formula, symmetry, method, atomic volume [Å3/atom]
Mg4MnNi3O8, #166, PBE+U, 9.7